Computed values

At the DFT-r2SCAN level, Co<sub>4</sub>W<sub>3</sub>Nb<sub>2</sub> (P-3m1) shows a V/N of 14.4 Å^3/atom.
According to DFT-HSE06, NbTa<sub>5</sub>N<sub>6</sub> (P-6) (remark: doubtful) has a density of electronic states g(E) within roughly 0.4 eV on either side of the Fermi level of 0.070 states/eV per atom.
According to PET-OMat-S+D3(BJ) (machine-learned potential), LiRbTe (P-6m2) has an elastic constant C<sub>44</sub> of 10.61 GPa, a Poisson's ratio (Voigt–Reuss–Hill average) of 0.229, an isotropic aggregate V<sub>P</sub> of 3.125 km s⁻¹, a polycrystalline transverse sound velocity of 1.854 km s⁻¹ and a Debye characteristic temperature from elastic data of 190.9 K.
At the AM05 level, SnCoGe (F-43m) shows an elastic constant C<sub>44</sub> of 31.04 GPa, a Poisson's ratio (Voigt–Reuss–Hill average) of 0.360, an isotropic aggregate V<sub>P</sub> of 4.571 km s⁻¹, a polycrystalline transverse sound velocity of 2.136 km s⁻¹ and a Debye characteristic temperature from elastic data of 279.6 K.
At the DFT-PBEsol level, WAs<sub>2</sub> (C2/m) ((001) in-plane biaxial strain of +1%) shows a calculated VBM–CBM gap of 0.00 eV.
At the DFT-HSE06 level, Rb3MoO3F3 (R3) shows a calculated VBM–CBM gap of 5.68 eV.
At the rVV10 level, Zr<sub>3</sub>S<sub>2</sub>SeTe<sub>3</sub> (R3) shows a calculated density of 5.303 g/cm3, a mean nearest-neighbour (NN) spacing of 2.714 angstrom, a cell length a of 6.707 angstrom, a cell parameter along the c axis of 19.28 angstrom and an average distance from the Zr site to its 6 nearest neighbors of 2.788 angstrom.
At the DFT-r2SCAN level, MgSrS<sub>2</sub>O<sub>8</sub> (R-3) shows a lowest optical phonon frequency at Γ (imaginary shown as negative) of 102.6 cm-1, a one-third of the trace of the high-frequency dielectric tensor of 2.630, a zero-frequency electronic refractive index (directional average) of 1.622 and a Δn (n<sub>e</sub> − n<sub>o</sub>) of -0.024.
According to PET-OMat-S (machine-learned potential), TiPtIn (P63/mmc) has a lowest optical phonon frequency at Γ (imaginary shown as negative) of 62.44 cm-1.
At the DFT-HSE06 level, GeTa<sub>3</sub>C<sub>3</sub>Sn (Amm2) shows a ΔE<sub>f</sub> of 0.35 eV per atom.
At the rVV10 level, Hf3SnSe5Te3 (P3m1) shows a density of electronic states g(E) within roughly 0.4 eV on either side of the Fermi level of 0.291 states/eV per atom, a Hill-averaged shear modulus G<sub>H</sub> of 16.29 GPa, a polycrystalline Young's modulus (Hill) of 41.75 GPa, an elastic constant C<sub>11</sub> of 84.51 GPa, an elastic constant C<sub>12</sub> of 23.06 GPa and an elastic constant C<sub>13</sub> of 13.35 GPa.
According to r2SCAN+SOC, C49 HfSi2 (Cmcm) (at 4 GPa) has a density of electronic states g(E) within roughly 0.2 eV on either side of the Fermi level of 0.212 states/eV per atom.
At the DFT-PBEsol level, Sn<sub>2</sub>GeC<sub>9</sub> (P3m1) (remark: without LO-TO splitting) shows a highest-frequency Γ mode without LO–TO splitting of 1143 cm-1.
At the SevenNet-0 (machine-learned potential) level, Zr<sub>2</sub>YN<sub>3</sub> (I4/mmm) ((001) in-plane biaxial strain of +0.5%) shows a V/N of 13.1 Å^3/atom.
At the DFT-HSE06 level, In<sub>4</sub>LiF<sub>5</sub> (I4/m) shows a calculated VBM–CBM gap of 1.23 eV.
According to HSE12s, AlFeO<sub>4</sub> (P2<sub>1</sub>/c) (remark: not the ground state) has a magnetic moment of 0.50 μB/atom.